ordered Ca$_{2}$Mg$_{0.5}$Zn$_{0.5}$ (space group F$\bar{4}$3m); r2SCAN meta-GGA; volume scaling exponent of the magnetic moment -0.90; bulk modulus under hydrostatic loading 24.6 GPa
La$_{4}$CoPdI$_{2}$ (space group P2/m); r2SCAN+rVV10; ⟨ε$_{2}$^inter⟩ (800–2500 nm) 16
RaCo$_{2}$(PO$_{4}$)$_{2}$·H$_{2}$O (space group C2); HSE06 hybrid DFT; maximum absolute site-projected moment within Co spheres 2.61 Bohr magnetons
Ba3Hf2VO9 (space group C2/m); HSE06 hybrid DFT; calculated energy gap 2.69 eV
YIn$_{2}$Sn (space group I$\bar{4}$m2); r2SCAN meta-GGA; Sn 5s electron count per atom (filled states) 1.4; E$_{F}$-referenced center of mass of the occupied Sn 5s partial DOS -7.13 eV; Sn 5p electron count per atom (filled states) 2.6; E$_{F}$-referenced center of mass of the occupied Sn 5p partial DOS -2.79 eV
Ba$_{2}$MgTaO$_{6}$ (space group Fm$\bar{3}$m); r2SCAN meta-GGA; EFG V$_{zz}$ (Ba) 0.00 ×10²¹ V/m²; EFG V$_{zz}$ (Mg) 0.00 ×10²¹ V/m²; EFG V$_{zz}$ (Ta) 0.00 ×10²¹ V/m²; EFG V$_{zz}$ (O) -1.67 ×10²¹ V/m²; asymmetry parameter of the electric field gradient at O 0.00; O quadrupolar coupling constant C$_{Q}$ (absolute value) 1.03 MHz
LaPt2Si (space group Cmcm); r2SCAN meta-GGA; bulk modulus 134 GPa
NaTiSe$_{2}$ (space group R$\bar{3}$m); r2SCAN meta-GGA; average volume per atom 21.2 Å3/atom
Na6AuBr8 (space group I4/mmm); r2SCAN+rVV10; Au 5d electron count per atom (filled states) 9.5; barycentre of the filled part of the Au 5d band referenced to the valence band edge E$_{v}$ -3.34 eV; Br 4p electron count per atom (filled states) 5.6; barycentre of the filled part of the Br 4p band referenced to the valence band edge E$_{v}$ -2.25 eV
Rb$_{2}$NaCrI$_{6}$ (space group C2/m); r2SCAN+U+rVV10; electron band mass 7.70 mₑ
Mg$_{2}$CoGa (space group P6$_{3}$/mmc); r2SCAN meta-GGA; distance between the nearest cobalt and gallium atoms 2.43 Å; distance between the nearest magnesium and cobalt atoms 2.82 Å
BaPdZrTe3 (space group P21/m); r2SCAN+rVV10; average net Bader charge per Ba atom 1.35 e; average net Bader charge per Pd atom -0.37 e; average net Bader charge per Zr atom 1.75 e; average net Bader charge per Te atom -0.91 e
Li3PaPu2Se6 (space group C2/m); r2SCAN meta-GGA; average volume per atom 24.6 Å3/atom
W$_{2}$Si (space group I4/mcm); r2SCAN meta-GGA; maximum ρλ over the transport axes 12.3 ×10⁻¹⁶ Ω m²
Ti2MnPtSb2 (space group R3m); r2SCAN meta-GGA; N(E$_{F}$) including spin-orbit coupling 0.31 per eV per atom
Co$_{14}$IrPt (space group P4/mmm); r2SCAN meta-GGA; saturation magnetisation μ_0M_s 1.77 T; spin polarization ratio at the Fermi level -61 %